r²SCAN predicts that orthorhombic Sr2PtSn3 [Fmmm, #69] has a mean imaginary part of the interband dielectric function from 800 to 2500 nm of 18. r2SCAN+rVV10 gives BaHfZnAs3 [P21/m] a mean imaginary part of the interband dielectric function from 800 to 2500 nm of 14. r²SCAN gives tetragonal ErMgSn [I4/mmm, #139] a mean imaginary part of the interband dielectric function from 800 to 2500 nm of 23. r2SCAN+rVV10 predicts that monoclinic SrLa4Se5 [C2/m, #12] has a mean imaginary part of the interband dielectric function from 800 to 2500 nm of 13.